DFT results

- Cd2MgTe4Zn (No. 25), 1 + 1 superlattice: DFT (PBEsol) ρ 5.292 g/cm^3, mean nearest-neighbour distance 2.715 Å, unit-cell parameter a 4.499 Å, b-axis length 9.042 Å, c lattice constant 6.363 Å, mean separation ⟨d⟩ between zinc and its 4 closest neighbors 2.651 Å
- ScInAlGaO6 (R3), 1 + 1 superlattice: DFT (PBE) E_f -2.44 eV per atom
- HfCrN2 (P-3m1): DFT (PBE) ρ 10.07 g/cm^3, mean nearest-neighbour distance 2.176 Å, unit-cell parameter a 3.056 Å, c lattice constant 5.272 Å, mean separation ⟨d⟩ between chromium and its 6 closest neighbors 2.148 Å
- CGe, isolated sheet, two layers, turned 180°, C over C: DFT (LDA) electron affinity (EA) 2.96 eV
- FeBr2, sheet, two layers, turned 180°, Br over Br: DFT (PBE) magnetization M 1.33 μB per atom
- As2Nb3P4Ta3 (No. 25), 2 + 2 superlattice: DFT (PBEsol) (remark: doubtful: it includes the strain energy of another functional's geometry) E_f -0.93 eV per atom
- S2Sn, isolated sheet, two layers, parallel, S over a deeper S: DFT (r2SCAN) electron affinity (EA) 5.20 eV
- zinc-blende AlP (F-43m): revPBE hole effective mass mh* harmonically averaged over directions 0.348 m_e
- CuGaSSe (No. 24), 1 + 1 superlattice: DFT (PBEsol) (remark: doubtful: the gap is so narrow that the bands may be inverted) effective mass of electrons 0.05 m_e
- O4ScTa (No. 65): SevenNet-0 (machine-learned potential) E_f -3.20 eV per atom
- ordered In0.25Ga0.75As (No. 25): DFT (PBEsol) unit-cell parameter a 4.076 Å, b-axis length 8.169 Å, c lattice constant 5.759 Å, ρ 5.400 g/cm^3, mean nearest-neighbour distance 2.473 Å, mean separation ⟨d⟩ between arsenic and its 4 closest neighbors 2.499 Å
- MgInH3 (Pm-3m): MACE-MPA-0 (machine-learned potential) atomic volume 12.4 Å^3/atom